{"compound": "tetragonal Ir5TaV4", "space_group": "P4/mmm, No. 123", "method": "MACE-MPA-0 (machine-learned potential)", "c44 [GPa]": 111.1, "Poisson's ratio (Hill)": 0.308, "longitudinal wave velocity of the polycrystalline aggregate [km s⁻¹]": 5.175, "polycrystalline transverse sound velocity [km s⁻¹]": 2.728, "θ_D from the mean sound velocity [K]": 374.2}
{"compound": "CrMnIrNi", "space_group": "Pmmm", "method": "DFT (r2SCAN)", "remark": "not the ground state; doubtful", "density of electronic states g(E) within roughly 0.2 eV on either side of the Fermi level [states/eV per atom]": 0.933, "average Fermi velocity [10⁵ m/s]": 3.233, "G_VRH [GPa]": 167.5, "Young's modulus (Voigt–Reuss–Hill average) [GPa]": 424.4, "Poisson's ratio (Hill)": 0.267, "longitudinal wave velocity of the polycrystalline aggregate [km s⁻¹]": 6.419}
{"compound": "trigonal C4HfTi5", "space_group": "P3m1, No. 156", "method": "MACE-MPA-0 (machine-learned potential)", "average volume per atom [Å³ per atom]": 13.0}
{"compound": "WMoCo2", "space_group": "P4/mmm", "method": "SevenNet-l3i5 (machine-learned potential)", "c44 [GPa]": 136.5, "Poisson's ratio (Hill)": 0.384, "longitudinal wave velocity of the polycrystalline aggregate [km s⁻¹]": 5.495, "polycrystalline transverse sound velocity [km s⁻¹]": 2.382, "θ_D from the mean sound velocity [K]": 340.0}